DFT results

LAK on r²SCAN geometries gives a Ga atom (bonded to 4 O; 3.73 Å from the defect) at an O vacancy holding one H (charge +1; as H on metal; the missing O was bonded to 1 Ga and 2 Zn; nearest metals Ga at 1.7 Å, Zn at 2.0 Å, Ga at 3.0 Å, Zn at 3.1 Å and Ga at 3.7 Å) in amorphous InGaZnO4 of low density (5.53 g/cm³) (remark: such values missed their lab check; a learned potential made the glass) a ⁷¹Ga quadrupolar coupling constant C_Q of -17.1 MHz.